First-principles data

| Formula | Symmetry | System | Method | Remark | Surface energy [J/m2] |
|---|---|---|---|---|---|
| (010)-oriented Tl3Cd2I7 surface | Pbam | 14.7 Å slab | LDA | doubtful: it includes the strain energy of another functional's geometry | 0.23 |
| (100)-oriented trirutile-type NiSb2O6 surface | - | 7.0 Å slab | r²SCAN | - | 1.47 |
| Pd3Au3Cu2 | Immm | (100) surface, 5.9 Å film | r²SCAN+SOC | doubtful: it includes the strain energy of another functional's geometry | 1.61 |
| (010)-oriented FeCoNi3 surface | Cmcm | 17.3 Å slab | SevenNet-l3i5 (machine-learned potential) | - | 2.33 |
| Ca2MgO3 | P-3m1 | (11-20) surface, 8.1 Å film | r²SCAN | - | 1.66 |
| (010)-oriented CoNi surface | Pnma | 7.9 Å slab | HSE06 | doubtful: it includes the strain energy of another functional's geometry | 1.47 |
| (100)-oriented SrCa2Zn2 surface | Cmmm | 6.6 Å slab | rev-vdW-DF2 | - | 0.65 |
| (100)-oriented Rb2VCl3F surface | Immm | 4.2 Å slab | r²SCAN | not the ground state | 0.32 |
| (001)-oriented CaPdAs2 surface | Cmcm | 9.3 Å slab | BLYP | doubtful: it includes the strain energy of another functional's geometry | 0.38 |
| (110)-oriented Zr3NbCu2 surface | P4/mmm | 9.3 Å slab | HSE12s | doubtful: it includes the strain energy of another functional's geometry | 1.73 |
| (110)-oriented MgScZrIr surface | F-43m | 18.8 Å slab | r²SCAN+D3(BJ)-ATM | doubtful: the cells may differ in a second way, such as a distortion that only some of them made, so their differences needn't come from the stated change | 1.20 |
| (100)-oriented Ga4AlAs5 surface | I-4 | 13.5 Å slab | GGA-PBEsol | - | 1.02 |
| (11-20)-oriented Fe4Ni3 surface | R3m | 6.2 Å slab | PET-OMat-S (machine-learned potential) | - | 2.37 |
| Pt3In8Ga | Pm-3m | (111) surface, 3.7 Å film | MACE-MPA-0 (machine-learned potential) | - | 0.59 |
| (11-20)-oriented MgSc2Au4In surface | R-3m | 9.4 Å slab | AM05 | doubtful: it includes the strain energy of another functional's geometry | 1.29 |
| (010)-oriented Sr2SnO2S2 surface | C2/m | 5.7 Å slab | r²SCAN+D3(BJ) | - | 1.05 |